We ran r²SCAN on Al3Rh2Ba3 (Pnma) and found that its average partial charge on barium by Bader partitioning is 1.01 e, its average partial charge on rhodium by Bader partitioning is -2.45 e and its average partial charge on aluminum by Bader partitioning is 0.62 e.
When RbPO3 (P21/c) is calculated with r²SCAN, the average partial charge on rubidium by Bader partitioning is 0.90 e, the average partial charge on phosphorus by Bader partitioning is 3.84 e and the average partial charge on oxygen by Bader partitioning is -1.58 e.
We ran r²SCAN+U on TbCuSO7H3 (Pnma) and found that its average partial charge on terbium by Bader partitioning is 2.34 e, its average partial charge on copper by Bader partitioning is 1.26 e, its average partial charge on hydrogen by Bader partitioning is 0.60 e, its average partial charge on sulfur by Bader partitioning is 4.11 e and its average partial charge on oxygen by Bader partitioning is -1.36 e.
We ran r²SCAN on FeMoHf (Imma) and found that its average partial charge on hafnium by Bader partitioning is 1.32 e, its average partial charge on molybdenum by Bader partitioning is -0.74 e and its average partial charge on iron by Bader partitioning is -0.58 e.
We ran r²SCAN on CuV3(PO4)6 (R3) and found that its average partial charge on copper by Bader partitioning is 1.67 e, its average partial charge on vanadium by Bader partitioning is 2.49 e, its average partial charge on phosphorus by Bader partitioning is 3.90 e and its average partial charge on oxygen by Bader partitioning is -1.36 e.
We ran r²SCAN on BiRh2Mg (I4/mmm) and found that its average partial charge on magnesium by Bader partitioning is 1.61 e, its average partial charge on rhodium by Bader partitioning is -0.92 e and its average partial charge on bismuth by Bader partitioning is 0.23 e.
When Ir2MoTi3 (P4/mmm) is calculated with r²SCAN, the average partial charge on titanium by Bader partitioning is 1.40 e, the average partial charge on molybdenum by Bader partitioning is -0.99 e and the average partial charge on iridium by Bader partitioning is -1.61 e.
We ran r²SCAN on AuAgTi (P4/nmm) and found that its average partial charge on titanium by Bader partitioning is 0.97 e, its average partial charge on silver by Bader partitioning is 0.03 e and its average partial charge on gold by Bader partitioning is -1.01 e.
When Ni7Hf2 (C2/m) is calculated with r²SCAN, the average partial charge on hafnium by Bader partitioning is 1.66 e and the average partial charge on nickel by Bader partitioning is -0.48 e.
When Cr2CoBaO8 (C2/m) is calculated with r²SCAN+U, the average partial charge on barium by Bader partitioning is 1.70 e, the average partial charge on cobalt by Bader partitioning is 1.56 e, the average partial charge on chromium by Bader partitioning is 2.20 e and the average partial charge on oxygen by Bader partitioning is -0.96 e.
We ran r²SCAN on SrSc2Pd9 (R-3m) and found that its average partial charge on strontium by Bader partitioning is 1.40 e, its average partial charge on scandium by Bader partitioning is 1.68 e and its average partial charge on palladium by Bader partitioning is -0.53 e.
We ran r²SCAN+rVV10 on Pb5SrS6 (C2/m) and found that its average partial charge on strontium by Bader partitioning is 1.52 e, its average partial charge on lead by Bader partitioning is 1.05 e and its average partial charge on sulfur by Bader partitioning is -1.13 e.
We ran r²SCAN on Sc10Ge4N3 (I4/mmm) and found that its average partial charge on scandium by Bader partitioning is 1.51 e, its average partial charge on germanium by Bader partitioning is -2.24 e and its average partial charge on nitrogen by Bader partitioning is -2.05 e.
When AgBa4Te3 (Pmmm) is calculated with r²SCAN+rVV10, the average partial charge on silver by Bader partitioning is -1.08 e, the average partial charge on barium by Bader partitioning is 1.35 e and the average partial charge on tellurium by Bader partitioning is -1.44 e.
We ran r²SCAN+rVV10 on BiAgCaSe3 (P2_1/m) and found that its average partial charge on silver by Bader partitioning is 0.16 e, its average partial charge on calcium by Bader partitioning is 1.52 e, its average partial charge on bismuth by Bader partitioning is 1.18 e and its average partial charge on selenium by Bader partitioning is -0.96 e.
When Ca2O2Br3 (C2/m) is calculated with r²SCAN+rVV10, the average partial charge on calcium by Bader partitioning is 1.59 e, the average partial charge on oxygen by Bader partitioning is -0.41 e and the average partial charge on bromine by Bader partitioning is -0.78 e.